compound, space group, case, theory, largest N–ligand distance in the first coordination shell [Å], ΔV/V0 [%]
C7H6N2, P21, at 1 GPa, HSE06+D3, 1.344, -6.629